Computed values

amorphous Al50B50 oxide by r2SCAN+rVV10 (remark: a learned potential made the glass) => electronic dielectric constant 2.49, static dielectric constant 6.09
Al0.3Si0.3Y0.26P0.14O1.79 glass by r2SCAN+rVV10 (remark: a learned potential made the glass) => electronic dielectric constant 2.74, static dielectric constant 8.11
amorphous Ga36Sn24In20Zn20 oxide by r2SCAN+rVV10 (remark: a learned potential made the glass) => electronic dielectric constant 4.06, static dielectric constant 13.3
amorphous Hf90Zr10 oxide by r2SCAN+rVV10 (remark: a learned potential made the glass) => electronic dielectric constant 4.49, static dielectric constant 22.4
Sn0.66Zn0.29Si0.05O1.71 glass by r2SCAN+rVV10 (remark: a learned potential made the glass) => electronic dielectric constant 4.16, static dielectric constant 13.8
amorphous Ge34Te35Se31 by r2SCAN+rVV10 (remark: a learned potential made the glass) => electronic dielectric constant 10.9, static dielectric constant 18.7
amorphous Zn67Ge28Al5 oxide by r2SCAN+rVV10 (remark: a learned potential made the glass) => electronic dielectric constant 3.63, static dielectric constant 11.2
Si0.52Al0.3Y0.18O1.76 glass by r2SCAN+rVV10 (remark: a learned potential made the glass) => electronic dielectric constant 2.71, static dielectric constant 7.80
amorphous Hf48Sr22La20Ba10 oxide by r2SCAN+rVV10 (remark: a learned potential made the glass) => electronic dielectric constant 3.88, static dielectric constant 18.6
amorphous Zn38Ge30W20Ga12 oxide by r2SCAN+rVV10 (remark: a learned potential made the glass) => electronic dielectric constant 3.43, static dielectric constant 11.4
silicon aluminum yttrium oxynitride glass (Al/(Si+Al+Y) = 0.24, Y/(Si+Al+Y) = 0.22, N/(N+O) = 0.18) by r2SCAN+rVV10 (remark: a learned potential made the glass) => electronic dielectric constant 2.98, static dielectric constant 8.28
amorphous Sn44Al30Si14In12 oxide by r2SCAN+rVV10 (remark: a learned potential made the glass) => electronic dielectric constant 3.58, static dielectric constant 12.1
Hf0.43Y0.37La0.15Al0.05O1.71 glass by r2SCAN+rVV10 (remark: a learned potential made the glass) => electronic dielectric constant 4.12, static dielectric constant 20.7
amorphous Sn66Mg25Si9 oxide by r2SCAN+rVV10 (remark: a learned potential made the glass) => electronic dielectric constant 3.78, static dielectric constant 12.2
As0.29S0.71 glass by r2SCAN+rVV10 (remark: a learned potential made the glass) => electronic dielectric constant 5.81, static dielectric constant 8.47
Sn0.64Zn0.36Ox glass by r2SCAN+rVV10 (remark: a learned potential made the glass) => electronic dielectric constant 4.29, static dielectric constant 15.0